Simulation summary

triclinic NaYP₂S₆ (P1̄) was studied in r2SCAN meta-GGA, where its shear modulus equals 16.5 GPa, its Young's modulus equals 41.7 GPa, its Poisson ratio equals 0.26, its density equals 2.68 g/cm³, its hydrostatic bulk modulus equals 28.1 GPa and its universal anisotropy index equals 0.59. orthorhombic Ru₅PtGa₆ (Immm) was studied in r2SCAN meta-GGA, where its mean Bader charge (Ru) equals -0.56 e, its mean Bader charge (Pt) equals -0.95 e and its mean Bader charge (Ga) equals 0.63 e. monoclinic Ag₃HgBr₂F₆ (C2/m) was studied in r2SCAN meta-GGA, where its energy above hull equals 69 meV/atom, its cohesive energy equals 2.50 eV/atom, its density equals 5.72 g/cm³ and its formation energy with spin-orbit coupling equals -1.082 eV/atom. Ti2TaMo (Immm) was studied in r2SCAN meta-GGA, where its interband ε2 (0.5 eV) equals 84, its interband ε2 (0.75 eV) equals 48, its interband ε2 (1 eV) equals 41, its interband ε2 (1.25 eV) equals 38, its interband ε2 (1.5 eV) equals 31 and its interband ε2 (2 eV) equals 19. trigonal TlCoSbCl₆ (P312) was studied in r2SCAN+U+rVV10, where its volume equals 29.1 Å³ per atom. cubic Sr₂CaRuO₆ (Fm3̄m) was studied in r2SCAN meta-GGA, where its volume equals 13.8 Å³ per atom. Within r2SCAN+rVV10, monoclinic Rb₃Cr₂NpSe₆ (C2/m) is found to have an electron density of states mass of 3.0 m_e, an effective density of conduction states at 300 K of 1.3e+20 per cm³, a distance to the next conduction band of its spin of 0.02 eV, a distance to the conduction bottom of the other spin of 0.70 eV, a hole mass of 4.6 m_e and a hole density of states mass of 4.6 m_e. Within r2SCAN meta-GGA, cubic Ra₂AmOsO₆ (Fm3̄m) is found to have a calculated band gap of 0.00 eV. hexagonal ScCo₃B₂ (P6/mmm) was studied in r2SCAN meta-GGA, where its states at the Fermi level per eV per atom of its element (Sc 3d) equals 0.22, its states at the Fermi level per eV per atom of its element (Co 3d) equals 0.41 and its states at the Fermi level per eV per atom of its element (B 2p) equals 0.17. hexagonal Ti₄SnC₂As (P6̄m2) was studied in r2SCAN meta-GGA, where its bulk modulus equals 161 GPa. Within r2SCAN+U+rVV10, Rb3CaMn2Br9 (P-3m1) is found to have a mean spins with what they induce (Mn) of 5 μB. orthorhombic Mo₃PdN (Cmmm) was studied in r2SCAN meta-GGA (remark: metallic, and in good metals electrons carry most of the heat), where its bulk over shear modulus equals 2.18, its longitudinal sound speed equals 6.71 km/s, its transverse sound speed equals 3.58 km/s, its mean sound speed equals 4.00 km/s, its Debye temperature equals 500 K and its minimum lattice thermal conductivity equals 1.4 W/(m K). cubic PdInBi (F4̄3m) was studied in r2SCAN meta-GGA, where its mean Bader basin volume (Pd) equals 21.5 Å³, its mean Bader basin volume (In) equals 22.3 Å³ and its mean Bader basin volume (Bi) equals 28.5 Å³. monoclinic CuZnCl₃ (C2/m) was studied in r2SCAN+rVV10, where its nearest neighbours (Cu–Cl) equals 2.21 Å and its nearest neighbours (Zn–Cl) equals 2.25 Å. tetragonal CaZrBi (I4/mmm) was studied in r2SCAN+rVV10, where its resistivity times mean free path along worst axis equals 72.6 ×10⁻¹⁶ Ω m². tetragonal YRh₅In₄ (P4/mmm) was studied in r2SCAN meta-GGA, where its nearest neighbours (Rh–In) equals 2.78 Å and its nearest neighbours (Y–Rh) equals 2.90 Å. trigonal KRuAsO₆ (P312) was studied in HSE06 hybrid DFT, where its calculated band gap equals 1.60 eV. Within r2SCAN meta-GGA, tetragonal NaRu₂P₂ (I4/mmm) is found to have a mean Bader charge (Na) of 0.83 e, a mean Bader charge (Ru) of -0.11 e and a mean Bader charge (P) of -0.31 e. rhombohedral Ca₂Pt₆SiB (R3̄m) was studied in r2SCAN meta-GGA (remark: metallic, and in good metals electrons carry most of the heat), where its bulk over shear modulus equals 2.92, its longitudinal sound speed equals 4.33 km/s, its transverse sound speed equals 2.10 km/s, its mean sound speed equals 2.36 km/s, its Debye temperature equals 272 K and its minimum lattice thermal conductivity equals 0.71 W/(m K). Within r2SCAN meta-GGA, NiAs-type CrSb (P63/mmc) is found to have a log moment slope with log volume of 0.73 and a hydrostatic bulk modulus of 75.6 GPa. Within r2SCAN+U, monoclinic V₄O₇F₅ (C2) is found to have an electrons per atom (filled shells, V 3d) of 2.8, a band centre from the Fermi level (filled shells, V 3d) of -5.34 eV, an electrons per atom (filled shells, O 2p) of 4.6, a band centre from the Fermi level (filled shells, O 2p) of -4.41 eV, an electrons per atom (filled shells, F 2p) of 5.6 and a band centre from the Fermi level (filled shells, F 2p) of -5.24 eV. Within r2SCAN meta-GGA, Th3Au4 (R-3) is found to have a permittivity at 633 nm (ε1) of -8.9 and a permittivity at 633 nm (ε2) of 18. Within r2SCAN+rVV10, triclinic C₁₄H₁₃BrF₄N₂O (P1̄) is found to have a hole mass (along a) of 6.2 m_e and a hole mass (at 8° from [011]) of 33 m_e. rhombohedral Ba₂NiPo₃O₁₂ (R3̄m) was studied in r2SCAN meta-GGA, where its magnetic moment equals 0.00 μB per atom. Within r2SCAN meta-GGA, monoclinic Ca₄RhGa (C2/c) is found to have an electrons per atom (filled shells, Rh 4d) of 9.0, a band centre from the Fermi level (filled shells, Rh 4d) of -1.97 eV, an electrons per atom (filled shells, Ga 4s) of 1.7, a band centre from the Fermi level (filled shells, Ga 4s) of -5.80 eV, an electrons per atom (filled shells, Ga 4p) of 3.5 and a band centre from the Fermi level (filled shells, Ga 4p) of -1.10 eV. BaAg2In3 (Cmcm) was studied in r2SCAN meta-GGA, where its plasma frequency equals 2.66 eV, its rms Fermi velocity equals 5.19 ×10⁵ m/s, its resistivity times mean free path equals 38.9 ×10⁻¹⁶ Ω m², its lowest plasma frequency equals 1.83 eV, its highest plasma frequency equals 3.02 eV and its resistivity times mean free path along best axis equals 31.4 ×10⁻¹⁶ Ω m². Within r2SCAN meta-GGA, NiCu (Pmma) is found to have a log moment slope with log volume of 2.58 and a hydrostatic bulk modulus of 187 GPa. Within r2SCAN meta-GGA, tetragonal Np₄PuS₁₀ (I4/m) is found to have an other spins edge below the valence band top of 0.45 eV and an other spins edge above the conduction band bottom of 1.17 eV. Within r2SCAN meta-GGA, orthorhombic MgNiGa₄ (Cmcm) is found to have an elastic constant (C11) of 130 GPa, an elastic constant (C12) of 44.2 GPa, an elastic constant (C13) of 75.0 GPa, an elastic constant (C22) of 173 GPa, an elastic constant (C23) of 70.0 GPa and an elastic constant (C33) of 103 GPa. Within r2SCAN+rVV10, orthorhombic Rb₂SrInSb₂ (Ibam) is found to have a nearest neighbours (In–Sb) of 3.12 Å, a nearest neighbours (Sr–Sb) of 3.27 Å and a nearest neighbours (Rb–Sb) of 3.67 Å. monoclinic KMgMnCl₅ (C2/c) was studied in HSE06 hybrid DFT, where its calculated band gap equals 5.73 eV. orthorhombic Pd₃Ag₂Zn (Cmmm) was studied in r2SCAN meta-GGA, where its plasma frequency equals 5.73 eV, its rms Fermi velocity equals 9.89 ×10⁵ m/s, its resistivity times mean free path equals 15.6 ×10⁻¹⁶ Ω m², its lowest plasma frequency equals 5.52 eV, its highest plasma frequency equals 5.99 eV and its resistivity times mean free path along best axis equals 14.6 ×10⁻¹⁶ Ω m².